{"compound": "LiV3O8", "space_group": "P21/m", "method": "r2SCAN, harmonic", "highest Γ-point phonon frequency including LO-TO splitting [cm⁻¹]": 1065}
{"compound": "olivine Co₂SiO₄", "method": "r2SCAN+D4", "net spin moment [μ_B/atom]": 0.21}